DFT results

formula & space group & theory & result \\
\hline
monoclinic In$_{5}$GaS$_{7}$ (indium gallium sulfide) & P2$_{1}$/m & r2SCAN shifted to the HSE06 gap & principal refractive index at 589 nm (47° from a) 3.13; refractive index along the b axis at 589 nm 3.15; n (λ = 589 nm, E at 36° to c) 3.26 \\
K8Sb2Po & Immm & r2SCAN+rVV10 shifted to the HSE06 gap & refractive index along the a axis at 589 nm 2.84; refractive index along the b axis at 589 nm 2.76; refractive index n$_{c}$ at 589 nm 3.04 \\